| crystal | system | theory | remark | result |
|---|---|---|---|---|
| clean monoclinic HfO2(001) surface | F atom (bonded to 2 Hf of the surface) of reacted SiF4 (split into F3Si (on Hf and O) and F (on Hf)), at a coverage of 0.95/nm² | r2SCAN on r2SCAN+rVV10 geometries | the surface is metastable, as it has a lower form; other products may be lower | Bader charge on F in the ground state -0.75 e; Q_Bader of F (final state, incl. core-hole charge) -0.01 e; screening electrons gained by the adsorbate with the core hole (Bader count, which overstates charge transfer) 0.24 |
| fluorine-passivated Si(100)-2×1 surface with a single F on every dimer atom | surface F atom (bonded to Si, and to Zr of the adsorbate; 0.1 Å above the adsorbate-free surface's top heavy atom) beside intact adsorbed Zr(NMe2)4, at a coverage of 0.85/nm² | r2SCAN on r2SCAN+rVV10 geometries | at best metastable, as a reacted form is lower | Bader charge on F in the ground state -0.86 e; Q_Bader of F (final state, incl. core-hole charge) -0.09 e |